Computed values

Compound & Space group & System & Method & Remark & Result \\
\hline
FeB-type HfSi & Pnma & dilute Ga solute & r2SCAN & it replaces Si & heat of solution at saturation -0.06 eV; change of volume 2.9 Å³ per solute atom \\
1T-HfTe2 & P-3m1 & dilute Si solute & r2SCAN+rVV10 & it replaces Hf & heat of solution at saturation 0.85 eV; change of volume -1.6 Å³ per solute atom \\
cubic erbium phosphide & #225 & dilute Si solute & r2SCAN & it replaces P & heat of solution at saturation 1.05 eV; change of volume 3.0 Å³ per solute atom \\
hexagonal molybdenum mononitride & #194 & dilute Rh solute & r2SCAN & it replaces Mo & heat of solution at saturation 2.25 eV; change of volume 0.9 Å³ per solute atom \\
tetragonal niobium phosphide & #109 & dilute Cu solute & r2SCAN & it replaces Nb & heat of solution at saturation 2.19 eV; change of volume -0.6 Å³ per solute atom \\
delta-tungsten mononitride & #187 & dilute F dopant on a N site (FN) & r2SCAN & - & heat of solution at saturation 3.13 eV; change of volume 5.8 Å³ per solute atom \\
L12 FeNi$_{3}$ & - & dilute Zr solute & r2SCAN & it replaces Fe & heat of solution at saturation 0.98 eV; change of volume 8.9 Å³ per solute atom \\
hexagonal Sb$_{2}$Te & #164 & dilute Se solute & r2SCAN+rVV10 & it replaces Te & heat of solution at saturation 0.12 eV; change of volume -6.1 Å³ per solute atom \\
hexagonal TmCuGe & #194 & dilute Sc solute & r2SCAN & it replaces Tm & heat of solution at saturation 0.25 eV; change of volume -4.2 Å³ per solute atom \\
MgZr5N6 & C2/m & dilute Cu solute & r2SCAN & it replaces Mg & heat of solution at saturation 1.28 eV; change of volume 1.7 Å³ per solute atom \\
B1 zirconium nitride & - & dilute Sn solute & r2SCAN & it replaces Zr & heat of solution at saturation 3.51 eV; change of volume 2.3 Å³ per solute atom \\
tetragonal EuZn$_{2}$Ge$_{2}$ & #129 & dilute Se solute & r2SCAN & it replaces Ge & heat of solution at saturation 1.98 eV; change of volume 10.9 Å³ per solute atom \\
orthorhombic YbPdIn$_{2}$ & #63 & dilute Ni solute & r2SCAN & it replaces Pd & heat of solution at saturation 0.02 eV; change of volume -5.9 Å³ per solute atom \\
Heusler Co2FeGe & Fm-3m & dilute Sb solute & r2SCAN & it replaces Ge & heat of solution at saturation 0.99 eV; change of volume 8.1 Å³ per solute atom \\
L10 CoPt & P4/mmm & dilute Pd solute & r2SCAN & it replaces Co & heat of solution at saturation 0.16 eV; change of volume 5.4 Å³ per solute atom; solute moment 0.3 μB \\
D03 Ta$_{3}$W & - & dilute Cu solute & r2SCAN & it replaces Ta & heat of solution at saturation 0.65 eV; change of volume -4.9 Å³ per solute atom; strongest binding with a neighbouring vacancy 0.49 eV \\
tetragonal Ti$_{6}$C$_{2}$O & #136 & dilute Si solute & r2SCAN & it replaces C & heat of solution at saturation 2.97 eV; change of volume 15.2 Å³ per solute atom \\
tetragonal zirconium silicon selenide & #129 & dilute Ga solute & r2SCAN & it replaces Si & heat of solution at saturation 0.03 eV; change of volume 2.2 Å³ per solute atom \\
alpha-tin monoxide & - & dilute Mg dopant on a Sn site (MgSn) & r2SCAN+rVV10 & - & heat of solution at saturation 1.00 eV; change of volume -1.4 Å³ per solute atom \\
tetragonal Nb$_{5}$Ge$_{3}$ & - & dilute P solute & r2SCAN & it replaces Ge & heat of solution at saturation 0.43 eV; change of volume -3.8 Å³ per solute atom \\
rhombohedral In$_{3}$Te$_{4}$ & #166 & dilute Nb solute & r2SCAN+rVV10 & it replaces In & heat of solution at saturation 0.94 eV; change of volume -4.4 Å³ per solute atom; solute moment 1.3 μB \\
orthorhombic platinum digermanide & #58 & dilute Ga solute & r2SCAN & it replaces Ge & heat of solution at saturation 0.37 eV; change of volume 0.9 Å³ per solute atom \\
famatinite Cu3SbS4 & I-42m & dilute Al solute & r2SCAN & it replaces Sb & heat of solution at saturation -0.23 eV; change of volume -13.5 Å³ per solute atom \\
Cu3AsSe4 & I-42m & dilute Mn solute & r2SCAN & it replaces As & heat of solution at saturation 0.17 eV; change of volume -4.1 Å³ per solute atom; solute moment 3.9 μB \\